## Ta₂WS₆, two-dimensional crystal
DFT-r2SCAN results
formation energy: -1.10 eV/atom